{"formula": "FeSi", "sg": "Pm-3m", "xc": "r2SCAN", "remark": "doubtful: it includes the strain energy of another functional's geometry", "energy relative to the P213 structure [meV/atom]": 12.97}